Computed values

Task: estimate the vdW-DF2 result for Mg2ZnS2Se (Cmc21).
Answer: effective mass of electrons 0.21 mₑ

Q: What does r2SCAN+SOC give for the (001) surface plane of Ta2Al (#141) (19.4 Å film)?
A: The work function φ is 4.59 eV.

Q: What does optB88-vdW give for the (110) surface plane of Ti2WAl (#123) (6.8 Å film) (remark: doubtful: it includes the strain energy of another functional's geometry)?
A: The surface energy is 2.33 J/m².

Q: What does DFT-HSE06 give for Sr2LaTaO6 (#14)?
A: The calculated largest gap near EF is 5.319 eV and the calculated E_LUMO − E_HOMO is 5.319 eV.

Task: estimate the DFT-HSE06 result for a (110) film of Fe2Ge (about 11 Å thick, with Mn for the outermost Fe) (remark: doubtful).
Answer: work function φ 4.07 eV

Task: estimate the DFT-HSE06 result for a (101) film of RbIF (about 8 Å thick (on the ordered crystal's own axes), with Na for the outermost Rb).
Answer: calculated VBM–CBM gap 2.51 eV

Q: What does DFT (LDA) give for the (10-10) surface plane of LaAgAl4Ge2 (#166) (6.1 Å film) (remark: doubtful: it includes the strain energy of another functional's geometry)?
A: The surface energy is 1.27 J/m².

Task: estimate the WC result for a substitutional Li impurity at the Pd site in PdAl2 (#225) (1 in 8) (remark: doubtful: it includes the strain energy of another functional's geometry).
Answer: energy of substitution 2.61 eV

Task: estimate the HISS result for the (010) surface plane of Cu2CdSiS3Se (#8) (15.5 Å film) (remark: doubtful: it includes the strain energy of another functional's geometry).
Answer: surface energy 0.55 J/m²

Q: What does r2SCAN+SOC give for Ca3Pd9B2Ge (#164)?
A: The DOS near EF (about ±0.4 eV) is 0.324 states/eV per atom.

Q: What does DFT-HSE06 give for Pt5Al (#189)?
A: The DOS near EF (about ±0.4 eV) is 0.693 states/eV per atom.

Task: estimate the DFT (LDA) result for the (101) surface of ScZr2Ni2 (P4/mbm) (10.4 Å film).
Answer: calculated VBM–CBM gap 0.00 eV